First-principles data

Compound  Space group  Theory  Result
Rb6Cd8O11  C2/c  r²SCAN  density ρ 5.56 g/cm³; E_compound − E_competing phases 13 meV atom⁻¹; cohesive energy E_c 3.01 eV per atom
Mg(OH)2  P41212  r²SCAN  calculated band gap 5.82 eV